crystal & symmetry & system & functional & remark & result \\
\hline
orthorhombic V3CaSb4 & Fmmm & - & DFT-r2SCAN & - & near-Fermi-level density of states (DOS, window half-width ≈ 0.4 eV) 0.749 states/eV per atom \\
L12 Cu3Au & - & substitutional Mg impurity at the Cu site, 8.33% Mg doping & DFT-HSE06 & - & near-Fermi-level density of states (DOS, window half-width ≈ 0.4 eV) 0.229 states/eV per atom \\
monoclinic Si7C & Pm & substitutional P impurity at the Si site (site 5 of 7), 3.57% P doping & DFT-r2SCAN & - & near-Fermi-level density of states (DOS, window half-width ≈ 0.4 eV) 0.134 states/eV per atom \\
alpha′-Ag3In & Pm-3m & Bi substituting for Ag, 1 in 24 & rev-vdW-DF2 & doubtful & near-Fermi-level density of states (DOS, window half-width ≈ 0.4 eV) 0.307 states/eV per atom \\
cubic rubidium hexachlorotechnetate(IV) (Rb2TcCl6) & Fm-3m & - & HLE17 & - & near-Fermi-level density of states (DOS, window half-width ≈ 0.4 eV) 0.903 states/eV per atom \\
trigonal TaHf4Se5Te5 & P3m1 & substitutional Bi impurity at the Hf site (site 4 of 4), substitution level 1/12 & HISS & - & near-Fermi-level density of states (DOS, window half-width ≈ 0.4 eV) 0.195 states/eV per atom \\
FeRh3Al2 & P4/mmm & - & DFT (LDA) & - & near-Fermi-level density of states (DOS, window half-width ≈ 0.4 eV) 0.565 states/eV per atom; near-EF spin polarization -52.15 %; maximum site-projected spin moment 3.030 μ_B \\
Co2PtNi & P4/mmm & neutral Co-on-Ni antisite, 32-atom cell & DFT-r2SCAN & - & near-Fermi-level density of states (DOS, window half-width ≈ 0.4 eV) 0.824 states/eV per atom; near-EF spin polarization -66.86 %; net spin magnetisation per cell 42.11 μ_B; maximum site-projected spin moment 2.094 μ_B \\
rhombohedral Cu3Si2 & R-3m & neutral Cu vacancy (next to 6 Cu and 6 Si), calculated in a cell of 35 atoms & DFT-PBEsol & - & near-Fermi-level density of states (DOS, window half-width ≈ 0.4 eV) 0.309 states/eV per atom \\
tetragonal In3AuPd4 & P4/mmm & neutral Au-on-Pd antisite, calculated in a cell of 32 atoms & rMS-RPBEl & - & near-Fermi-level density of states (DOS, window half-width ≈ 0.4 eV) 0.357 states/eV per atom \\
orthorhombic AgAu2Pd5 & Pbam & neutral Ag-on-Au antisite, calculated in a cell of 32 atoms & DFT-PBEsol & - & near-Fermi-level density of states (DOS, window half-width ≈ 0.4 eV) 1.088 states/eV per atom \\
Ti2MnSe6 & C2/m & - & rVV10 & - & near-Fermi-level density of states (DOS, window half-width ≈ 0.4 eV) 0.425 states/eV per atom; near-EF spin polarization -8.90 %; maximum site-projected spin moment 2.831 μ_B \\
TiMoSe2Te2 & P3m1 & P substituting for Se (site 4 of 4), 1 in 12 & rev-vdW-DF2 & - & near-Fermi-level density of states (DOS, window half-width ≈ 0.4 eV) 0.558 states/eV per atom \\
211 MAX phase AlTi2C & - & substitutional Sn impurity at the Al site, 5.56% Sn doping & optB88-vdW & - & near-Fermi-level density of states (DOS, window half-width ≈ 0.4 eV) 0.420 states/eV per atom \\
tetragonal Rh4FeMg2Ge & P4/mmm & neutral Mg vacancy (site 2 of 2), calculated in a cell of 32 atoms & DFT-r2SCAN & - & near-Fermi-level density of states (DOS, window half-width ≈ 0.4 eV) 0.330 states/eV per atom; near-EF spin polarization 0.28 %; net spin magnetisation per cell 18.57 μ_B; maximum site-projected spin moment 3.540 μ_B \\
hexagonal Nb5Ge3 & - & - & LAK & - & near-Fermi-level density of states (DOS, window half-width ≈ 0.4 eV) 0.638 states/eV per atom \\
C54 TiSi2 & Fddd & Li substituting for Ti, 12.5% Li & DFT-r2SCAN & - & near-Fermi-level density of states (DOS, window half-width ≈ 0.4 eV) 0.364 states/eV per atom \\
Ti2Ni2Sn & P42/mnm & - & DFT-PBEsol & - & near-Fermi-level density of states (DOS, window half-width ≈ 0.4 eV) 0.610 states/eV per atom; arithmetic mean of the Voigt and Reuss shear moduli 77.97 GPa; aggregate Young's modulus Y (VRH) 201.2 GPa; C11 267.4 GPa; C12 114.0 GPa; C13 104.5 GPa \\
tetragonal InZn3Sr2Ge4 & P-4m2 & substitutional Si impurity at the Ge site (site 3 of 3), 12.5% Si doping & DFT-r2SCAN & doubtful: the k-mesh, or the interpolation on it, may be too coarse & near-Fermi-level density of states (DOS, window half-width ≈ 0.4 eV) 0.155 states/eV per atom \\
monoclinic Ag2Y3Si4 & C2/m & substitutional Sb impurity at the Si site (next to 2 Ag and 1 Si), substitution level 1/12 & optPBE-vdW & - & near-Fermi-level density of states (DOS, window half-width ≈ 0.4 eV) 0.378 states/eV per atom \\
orthorhombic SnZr5Ge2 & Fmmm & substitutional Sb impurity at the Ge site, substitution level 1/8 & OFR2 & - & near-Fermi-level density of states (DOS, window half-width ≈ 0.4 eV) 0.944 states/eV per atom \\
rhombohedral copper indium telluride (CuInTe2) & R3m & neutral Te vacancy (next to 3 Cu and 1 In), calculated in a cell of 28 atoms & r²SCAN+D3(BJ) & - & near-Fermi-level density of states (DOS, window half-width ≈ 0.4 eV) 0.100 states/eV per atom \\
orthorhombic Sn3GaAg4Sr2 & C222 & substitutional La impurity at the Sr site, substitution level 1/6 & AM05 & - & near-Fermi-level density of states (DOS, window half-width ≈ 0.4 eV) 0.457 states/eV per atom \\
monoclinic Pd3Ti2 & C2/m & substitutional In impurity at the Ti site, substitution level 1/12 & vdW-DF2 & - & near-Fermi-level density of states (DOS, window half-width ≈ 0.4 eV) 0.862 states/eV per atom \\